DFT results

| compound | symmetry | theory | computed direct band gap [eV] |
|---|---|---|---|
| cubic cesium lead bromide | Pm-3m, no. 221 | HSE06@PBE | 1.892 |